First-principles data

Na₂Mn(SeO₄)₂·2H₂O (P2₁/c, #14) | r²SCAN+U | calculated band gap: 3.0 eV